Calculated properties

Crystal, System, Functional, Remark, Result
the reaction SiBr2I* → SiBr2* + I* on Si/Ti-terminated C54-TiSi2(131) (axes a < b < c), -, r²SCAN+rVV10//rev-vdW-DF2, the same calculation in rev-vdW-DF2 missed its lab check; a reactant or product has no intact minimum, reaction barrier measured from the adsorbed reactant 0.04 eV
CH₃CH(CH₃)OH* dissociation to CH₃CH(CH₂)OH* + H* on PF₃/Mo(110) with 3.6 PF₃ species/nm², periodic surface cell of 1.12 square nanometres, optB88-vdW//rev-vdW-DF2, the same calculation in rev-vdW-DF2 missed its lab check on clean surfaces' barriers, "reaction barrier measured from the adsorbed reactant 0.71 eV; transition-state destabilisation relative to the clean surface, both energies referenced to the gas (positive = less stable) -0.52 eV"